ordered Cs0.5K1.5AuSb in Pm, #6 by r²SCAN -> calculated density 5.077 g/cm^3, average nearest-neighbor distance ⟨dNN⟩ 3.116 Å, unit cell dimension a 6.374 Å, unit-cell parameter b 6.786 Å, c 7.082 Å, angle between the a and c axes of the conventional cell 108.6 deg
Cu2 Ga1 Ti1 in P4/mmm, #123 by r²SCAN -> calculated density 7.441 g/cm^3, average nearest-neighbor distance ⟨dNN⟩ 2.675 Å, unit cell dimension a 3.817 Å, c 3.748 Å, smallest separation between any copper atom and another atom 2.675 Å
NaAg3Cl2I2 in C2 by GGA-PBEsol -> calculated density 4.621 g/cm^3, average nearest-neighbor distance ⟨dNN⟩ 2.627 Å, unit cell dimension a 13.81 Å, unit-cell parameter b 6.030 Å, c 6.329 Å, angle between the a and c axes of the conventional cell 113.7 deg
Ba1 Ca1 Pd1 in P21/m, #11 by r²SCAN -> calculated density 4.172 g/cm^3, average nearest-neighbor distance ⟨dNN⟩ 3.038 Å, unit cell dimension a 5.943 Å, unit-cell parameter b 4.548 Å, c 8.468 Å, angle between the a and c axes of the conventional cell 99.22 deg